YPdAs2 in P4/nmm | PBEsol | compression modulus 97 GPa
LaFeAl$_{11}$ in P$\bar{1}$, neutral V$_{\mathrm{Al}}$ (next to 8 Al and 2 Fe), cell size N$_{atoms}$ = 26 | r2SCAN | average outward relaxation of the first-neighbor shell around the defect -0.079 Å | largest displacement of a host atom 0.220 Å
Ba2CaSeO6 in Fm-3m, (110) surface, 11.5 Å film | LDA | electron affinity 3.37 eV
InSnI3 in C2/m, (110) surface, 12.9 Å film | r2SCAN+rVV10 (remark: doubtful: it includes the strain energy of another functional's geometry) | surface energy per unit area 0.19 J/m²
IrSbS(010) in Pca2$_{1}$, 12.0 Å slab | r2SCAN+rVV10 | E$_{vac}$ − E$_{VBM}$ 5.02 eV
Ba$_{2}$ZrTiO$_{6}$ in Fm$\bar{3}$m, Nb$_{\mathrm{Zr}}$, substituted fraction x = 1/4 | N12 (remark: doubtful: it includes the strain energy of another functional's geometry) | substitution energy E$_{sub}$ 1.99 eV
SrAuBi(11$\bar{2}$0) in P$\bar{6}$m2, 7.2 Å slab | r2SCAN | average nearest-neighbour interatomic distance 2.948 Å | separation of the film's two opposite outermost atomic planes 5.377 Å | shortest interatomic distance 2.732 Å
VNi in P4/nmm, Co$_{\mathrm{Ni}}$, substituted fraction x = 1/16 | r2SCAN+rVV10 | density of states within about 0.4 eV of the Fermi energy 0.836 states/eV per atom